Q: What does rMS-RPBEl give for a (100)-oriented LaCu<sub>2</sub>GaSn surface [P4/nmm, #129] (10.9 Å thick layer) (remark: doubtful: it includes the strain energy of another functional's geometry)?
A: The surface formation energy is 1.17 J/m^2.

Q: What does optB88-vdW give for a (11-20)-oriented ZnSe surface [R3m, #160] (4.0 Å thick layer) (remark: doubtful: it includes the strain energy of another functional's geometry)?
A: The surface formation energy is 0.49 J/m^2.
In the lab, ZnSe (F-43m) shows a surface energy of 0.6 J/m² ((110) face, fracture energy, fracture experiments).

Task: estimate the PET-OMat-S (machine-learned potential) result for the (11-20) surface of PtNiF2 [R-3m] (4.2 Å film).
Answer: surface formation energy 0.93 J/m^2

Task: estimate the HSE06 hybrid DFT result for a (110)-oriented InGa<sub>2</sub>AlO<sub>6</sub> surface [C2/c, #15] (13.0 Å thick layer).
Answer: surface formation energy 0.97 J/m^2

Task: estimate the PET-MAD-S 1.6 (machine-learned potential) result for a (010)-oriented ordered AlAs<sub>0.6</sub>Sb<sub>0.4</sub> surface [Imm2, #44] (10.4 Å thick layer).
Answer: surface formation energy 0.67 J/m^2

Task: estimate the HSE06 hybrid DFT result for the (100) surface of ScAlGe [Cmcm] (5.9 Å film) (remark: doubtful: it includes the strain energy of another functional's geometry).
Answer: surface formation energy 1.35 J/m^2

Q: What does OFR2 give for a (100)-oriented ZnAlNO surface [Pca2<sub>1</sub>, #29] (13.7 Å thick layer) (remark: doubtful: it includes the strain energy of another functional's geometry)?
A: The surface formation energy is 1.70 J/m^2.

Q: What does AM05 give for a (110)-oriented Au<sub>2</sub>AgAl surface [P4/mmm, #123] (8.7 Å thick layer) (remark: doubtful: it includes the strain energy of another functional's geometry)?
A: The surface formation energy is 1.19 J/m^2.

Task: estimate the PET-OMAD-S (machine-learned potential) result for a (100)-oriented BaMgGa<sub>3</sub> surface [I-4m2, #119] (6.8 Å thick layer).
Answer: surface formation energy 0.72 J/m^2

Q: What does r2SCAN meta-GGA give for a (100)-oriented HfAgGe<sub>2</sub> surface [P4/nmm, #129] (5.8 Å thick layer)?
A: The surface formation energy is 1.57 J/m^2.

Task: estimate the DFT (PBEsol) result for a (10-10)-oriented LaScNi<sub>2</sub>Sn<sub>2</sub> surface [P-3m1, #164] (3.8 Å thick layer).
Answer: surface formation energy 1.62 J/m^2

Task: estimate the HSEsol result for a (010)-oriented Rh<sub>2</sub>Si surface [Pnma, #62] (7.8 Å thick layer) (remark: doubtful: it includes the strain energy of another functional's geometry).
Answer: surface formation energy 2.47 J/m^2

Q: What does rev-vdW-DF2 give for the (0001) surface of Sr4HgPb2 [R-3m] (9.2 Å film) (remark: doubtful: it includes the strain energy of another functional's geometry)?
A: The surface formation energy is 0.41 J/m^2.

Task: estimate the r²SCAN+rVV10 result for a (100)-oriented FePtCu<sub>2</sub> surface [I-4m2, #119] (7.4 Å thick layer) (remark: doubtful: it includes the strain energy of another functional's geometry).
Answer: surface formation energy 2.30 J/m^2

Task: estimate the DFT (PBEsol) result for a (100)-oriented Ru<sub>2</sub>CoAl<sub>3</sub> surface [P4/nmm, #129] (4.1 Å thick layer).
Answer: surface formation energy 2.59 J/m^2

Task: estimate the DFT (PBEsol) result for a (10-10)-oriented Y<sub>2</sub>Pt<sub>4</sub>InAl surface [P-3m1, #164] (3.8 Å thick layer).
Answer: surface formation energy 1.91 J/m^2

Q: What does PET-OMat-S (machine-learned potential) give for the (001) surface plane of Tl₂RuCl₂Br₄ [C2/m] (11.7 Å slab)?
A: The surface formation energy is 0.04 J/m^2.

Q: What does DFT-LDA give for a (001)-oriented HfCrP surface [Pnma, #62] (14.9 Å thick layer) (remark: doubtful: it includes the strain energy of another functional's geometry)?
A: The surface formation energy is 2.53 J/m^2.

Task: estimate the r2SCAN meta-GGA result for a (001)-oriented Ti<sub>2</sub>Mo surface [I4/mmm, #139] (18.9 Å thick layer).
Answer: surface formation energy 1.54 J/m^2

Q: What does r²SCAN+rVV10 give for a (001)-oriented Nb<sub>4</sub>Au surface [C2/m, #12] (5.4 Å thick layer)?
A: The surface formation energy is 2.37 J/m^2.

Q: What does SCAN+rVV10 give for the (100) surface of Cs2MgBr4 [I4/mmm] (10.7 Å film) (remark: doubtful: it includes the strain energy of another functional's geometry)?
A: The surface formation energy is 0.23 J/m^2.

Q: What does r2SCAN meta-GGA give for a (100)-oriented K<sub>2</sub>MnI<sub>5</sub> surface [I4mm, #107] (8.3 Å thick layer)?
A: The surface formation energy is 0.08 J/m^2.

Task: estimate the DFT (PBEsol) result for a (110)-oriented TaNbMoMn surface [P4mm, #99] (13.2 Å thick layer).
Answer: surface formation energy 2.87 J/m^2

Task: estimate the r2SCAN meta-GGA result for a (11-20)-oriented TaNiGa surface [P-6m2, #187] (8.2 Å thick layer).
Answer: surface formation energy 2.28 J/m^2